{"formula": "a-InGaZnO4 obtained at a quenching rate of 3 K ps⁻¹", "case": "O atom (bonded to 2 In, 1 Ga and 1 Zn at 1.86 to 2.30 Å), pristine structure from quench run 7", "xc": "HSE06 on r²SCAN geometries", "remark": "such values missed their lab check; a learned potential made the glass", "quadrupole coupling C_Q of ¹⁷O [MHz]": -2.21}